With r2SCAN, we obtain for a free-standing 0.48 nm diameter [110] nanowire of Ta2Si (space group I4/mcm) (10 atoms per repeat, as Ta6Si4, in a competing spin state with moments of up to 0.6 μB that sum to 1.13 μB) (remark: not checked against measurements; magnetic here, unlike the bulk, perhaps spuriously; another spin state competes) a ballistic conductance per unit cross-sectional area along the wire at room temperature of 0.842 ×10¹⁵ S/m².